{"compound": "Ruddlesden-Popper Sr4Ti3O10 with 1 La_Sr + 1 Na_Sr in a supercell of 2 formula units", "system": "most stable ordering found, fully relaxed to zero stress, space group P1, a ≤ b in the undistorted Ruddlesden-Popper cell", "method": "DFT-LDA", "remark": "not checked against measurements; the Ruddlesden-Popper cell can't hold tilts that may lower it; includes local shifts around the defects", "site-averaged Ti polar displacement δ_a [angstrom]": 0.003, "site-averaged Ti polar displacement δ_b [angstrom]": 0.012, "mean polar displacement Δ_Ti along c [angstrom]": 0.027}